DFT results

When Mg3SeS2 (P-3m1) is calculated with DFT (r2SCAN), the bulk modulus is 75 GPa.